r2SCAN+rVV10 predicts that MnC₆H₂O₄N₂·2H₂O (P1̄) has an EFG V_zz (Mn) of 4.48 ×10²¹ V/m², a Mn quadrupolar asymmetry parameter η_Q of 0.60, a Mn quadrupolar coupling constant C_Q (absolute value) of 35.7 MHz, a highest NQR transition frequency for Mn of 10.1 MHz, an EFG V_zz (N) of -8.60 ×10²¹ V/m² and a N quadrupolar asymmetry parameter η_Q of 0.43.